cadmium gallate (CdGa₂O₄) (space group Imma)
functional: HISS
polycrystalline transverse sound velocity: 3.481 km/s
Debye temperature from elastic constants: 519.8 K

Mo₈CrW (space group P-1)
functional: r²SCAN
electronic DOS in a window of about ±0.2 eV centered on the Fermi energy: 0.601 states/eV per atom